formula & space group & system & theory & remark & result \\
\hline
amorphous In-Ga mixed oxide with a molar In-to-Ga ratio of 1:2 & - & O atom (bonded to 2 In and 1 Ga; 2.77 Å from the defect) at an O vacancy (charge 0; the missing O was bonded to 2 Ga; nearest metals Ga at 1.6 Å, Ga at 1.7 Å, Ga at 2.6 Å, In at 3.3 Å and In at 3.5 Å) & r2SCAN meta-GGA & not checked against measurements; a learned potential made the glass; with the core hole its sign may differ & O 1s binding energy shift in the initial-state approximation, relative to the O mean in the pristine film -0.40 eV; initial-state ΔBE(O 1s) vs. the same atom without the defect -0.05 eV \\
a single Cu adatom on Ge(100)-(2×1), with one H on each dimer atom & - & - & rev-vdW-DF2 & the same calculation in r2SCAN+rVV10 missed its lab check on metal adatoms; the adatom is metastable, as it's lower once it enters or rearranges the surface & adatom adsorption energy, E_ads = E(slab+atom) − E(slab) − E(atom) -1.975 eV \\
reaction Cu(cod)* → Cu(cyclo[CH2CH2CHCHCH2CHCHCH])* + H* on Al/Cu-terminated θ-CuAl2(101) & - & cod: 1,5-cyclooctadiene & rev-vdW-DF2 & this method missed its lab check & forward activation barrier from the adsorbed reactant 0.90 eV \\
a-In–Ga–Zn–O with cation ratio In:Ga:Zn = 4:1:1 & - & Ga atom (bonded to 4 O; 2.56 Å from the defect) at an O vacancy (charge 0; the missing O was bonded to 2 In and 1 Ga; nearest metals In at 1.3 Å, In at 1.9 Å, Ga at 2.6 Å, Zn at 3.1 Å and In at 3.9 Å) & LAK on r2SCAN geometries & such values missed their lab check; a learned potential made the glass & ⁷¹Ga quadrupole coupling constant (C_Q) 28.4 MHz \\
surface reaction CH3OH_ads → CH2OH_ads + H_ads on Ru(10-15) with 5.9 × 10¹⁴ cm⁻² of preadsorbed C2H5 & - & 1.35 nm² cell & rev-vdW-DF2 & not checked against measurements; the layer rearranges into a higher form than its reference, and a lower one may exist; the layer rearranges into a lower form than its reference; the layer has a lower arrangement that the search missed; the search may have missed a lower arrangement of the layer & ΔEr (each adsorbed species calculated separately) 0.01 eV \\
iridium grain-boundary diffusion along the CSL Σ5 (210)[001] symmetric tilt boundary in face-centred cubic rhodium & - & - & RPBE & the same calculation in r2SCAN missed its lab check & Q ∥ [001] (incl. any defect formation) 2.01 eV; Q ∥ [1-20] (incl. any defect formation) 2.28 eV \\
C & Fd-3m & Ga on C's site, charge 0, spin 1/2, about C3v symmetry & PBEsol on HSE06 geometries & - & net unpaired spin on all carbon atoms combined 0.93 electrons; net unpaired spin on all gallium atoms combined 0.07 electrons \\
free-standing rutile (P42/mnm) GeO2(001) slab with 10 cation layers & - & 2×2 cell, with 8 H2O taken up on each face per 78 Å² cell & r2SCAN on r2SCAN+rVV10 geometries & not checked against measurements & total energy referenced to the bulk P42/mnm rutile phase and isolated H2O molecules (T = 0 K) -99.9 meV per cation \\
clean TiN(100) surface after addition of 2.8 Cl/nm² & - & recoil ejection of TiCl from the surface, kick along the outward normal to the group TiCl as a whole, which has 5 Ti-N bonds to the surface and whose Ti lies 2.31 Å below the highest atom, 0.71 nm² cell at 0 K, one trajectory after a recoil of 8.573 eV & r2SCAN molecular dynamics & - & normal kinetic energy of TiCl at 162.96 fs 0.42 eV \\
a-In–Ga–Zn–O with cation ratio In:Ga:Zn = 1:4:1 & - & O atom (neighbours Zn at 1.85 Å (which has 4 O), Ga at 2.07 Å (4 O), In at 2.12 Å (5 O), In at 2.13 Å (6 O); 2.95 Å from the defect) at an O vacancy (charge +1; the missing O was bonded to 3 Ga; nearest metals Ga at 1.8 Å, Ga at 2.1 Å, Ga at 3.0 Å, Zn at 3.1 Å and Ga at 3.5 Å) & LAK on r2SCAN geometries & not checked against measurements; a learned potential made the glass; this form is never the stable one in HSE06 & oxygen-17 isotropic hyperfine coupling (HFC) -65.6 MHz; ¹⁷O hyperfine coupling Axx (smallest-magnitude principal value) -59.0 MHz; ¹⁷O hyperfine principal value (intermediate in magnitude) -59.2 MHz; largest-magnitude ¹⁷O A-tensor principal component -78.4 MHz \\
clean (010)-oriented NiSi surface (Pnma convention, b shorter than a and c) & - & surface Ni atom (bonded to 4 Si, and to C and Zn of the adsorbate; 0.3 Å above the adsorbate-free surface's top heavy atom) beside intact adsorbed ZnEt2, coverage 0.44 per nm² & r2SCAN+rVV10 & the thin slab distorts; the surface is metastable, as it has a lower form; at best metastable, as a reacted form is lower & shortest Ni–Si bond length 2.27 Å; maximum Ni–Si bond length 2.40 Å; Ni–C(ads) bond length 2.17 Å; Ni–Zn(ads) bond length 2.40 Å \\
wurtzite AlN & P63mc & complex of magnesium replacing aluminum and boron replacing aluminum, charge +1, Cs symmetry, local vibrational mode: the 2nd highest of 2 & r2SCAN meta-GGA & may lie within the host's longitudinal optical band & fraction of the mode's kinetic energy localized on the defect's B atom 0.54; fraction of the mode's kinetic energy on an N atom 1.54 Å from the defect's B (larger fraction of 2 such atoms) 0.11; fractional contribution to the mode's kinetic energy from the smaller contributor of 2 nitrogen atoms 1.54 Å from the defect's boron 0.09; mode kinetic energy fraction on N at 1.48 Å from the defect's B 0.05; angle of the mode eigenvector to the crystallographic c axis at the defect's boron atom 89 deg \\
a-In–Ga–Zn–O with cation ratio In:Ga:Zn = 3:1:1 & - & O atom (bonded to 3 In and 1 Ga; 3.02 Å from the defect) at an O vacancy holding one H (charge +1; as H on metal; the missing O was bonded to 3 In and 1 Zn; nearest metals In at 2.1 Å, In at 2.2 Å, Zn at 2.6 Å, In at 2.7 Å and Zn at 2.9 Å) & r2SCAN meta-GGA & such values missed their lab check; a learned potential made the glass; the sign means little, as η is near 1 & C_Q(¹⁷O) -1.09 MHz; quadrupolar asymmetry 0.93 \\
β-Ga2O3 & C2/m & Hf on Ga's site next to a vacancy of Ga, charge 0, spin 1, on the Ga site with 4 O at a mean 1.84 Å and the Ga site with 4 O at a mean 1.84 Å, about C2h symmetry, nucleus: Ga with 6 O at 1.92 to 2.08 Å, 1.98 Å from the atom with the most spin, mean of 4 alike & PBEsol on HSE06 geometries & - & CQ(⁶⁹Ga) 11.4 MHz; spin density integrated over the atom's Voronoi cell -0.006 electrons \\
dissociation of adsorbed AlH(CH3)2 into adsorbed AlH(CH3) and CH3 on Al-terminated Al3Ta(110) with 5.7 preadsorbed I atoms per nm² & - & 1.4 nm² cell & r2SCAN+rVV10//rev-vdW-DF2 & the same calculation in rev-vdW-DF2 missed its lab check on clean surfaces' barriers; the layer rearranges into a higher form than its reference, and a lower one may exist; any barrier to entering the layer is left out; only an estimate, as no saddle converged; further bonds break past the saddle; the top lies below the separated reactants or products & energy of the activated complex relative to the reactant in the gas phase -1.35 eV \\
hexagonal TaSi2 & P6222 & vacancy-assisted lanthanum migration, on Si's site, paired with a vacancy of Si & PBEsol on r2SCAN geometries & not checked against measurements; activation energies built on it missed their lab check & energy barrier for migration parallel to [001] 2.93 eV; Em (3D), upper bound 3.41 eV; energy of the highest solute–vacancy exchange transition state above the lowest-energy solute–vacancy pair 2.87 eV \\
lone H2 molecule on free-standing monolayer h-BN with a 13-atom three-ring hole centred on one B, each of its 9 rim atoms carrying one H & - & in its physisorption well & r2SCAN+rVV10 & - & COM–sheet midplane separation 0.01 Å; lateral center-of-mass offset from the defect center 0.02 Å; molecular tilt angle relative to the sheet normal 14 deg; charge carried by the molecule according to Bader partitioning 0.00 e; shortest H(molecule)–H(sheet) distance 2.92 Å; r(H-H) of the molecule 0.745 Å \\
AsH3 on hydroxylated wz-ZnO(0001) with 5.6 nm⁻² bridging OH & - & coverage 0.92 per nm², intact & r2SCAN+rVV10 & the slab has an unscreened polarization field & q_ads (Bader, net) 0.01 e; change in vacuum level on adsorption 0.02 eV \\
oxidation of the Si-Si bond in the silicon cluster model SiH(SiH3)F-SiH3 by aqueous H2O2/HCl & - & 3 further explicit waters, etchant at 1 mol/L, its parts already together, multistep oxidation & PBE0-D3(BJ)/SMD//B3LYP-D4 & this method missed its lab check; the change with temperature is unreliable & log10 of the reaction rate per bond in 1/s from the Eyring equation at 80 °C with the preassociated etchant complex at 1 M -1.9 \\
one H atom captured in an O vacancy in a-InAlZnO_x (In:Al:Zn = 3:1:2) & - & Fermi level at the conduction band minimum, against ½O2 and ½H2 & HISS & a learned potential made the glass; not checked against measurements; some of its traps are shallow in r2SCAN, and may ionise in a larger cell; at some sites another trap is over 1 eV lower & standard deviation of the formation energy over sites, charge state -1 0.74 eV \\
clean MgO(100) surface & - & N atom (bonded to 2 C and Zr) of intact adsorbed Zr(NMe2)4, coverage 0.71 per nm² & PBEsol ΔSCF on r2SCAN+rVV10 geometries & its lab check passed, but had no case like this & N 1s binding energy (referenced to the vacuum level of the adsorbate-free surface, calibrated to one measured line) 402.08 eV \\
Ge vacancy near the SiO2/Si0.5Ge0.5(001) interface (Si0.5Ge0.5 strained to Si) & - & 9.0 Å into the Si0.5Ge0.5 from interface 2, at a site bonded to 2 Ge + 2 Si, Fermi level at the VBM of Si0.5Ge0.5, against Ge & HSE06 hybrid DFT & one site in one model; the defect moves or rebonds away from this site; not checked against measurements & ΔHf (q = -3) 5.03 eV \\
otherwise clean Si(111)-2×2 with adatoms & - & reaction I* + H* → HI(g) (recombinative desorption) at an adatom and the nearest rest atom (Ge-I and Ge-H), 1.54 nm² cell & RPBE//r2SCAN+rVV10 & not checked against measurements & overall reaction energy, products separated 1.44 eV \\
bare Ta(110) surface & - & reaction MoF6 → MoF5* + F* (dissociative adsorption), 1.23 nm² cell & r2SCAN+rVV10 & the path was followed in a higher electronic state & zero-point energy correction to the adsorption energy before reaction -0.03 eV \\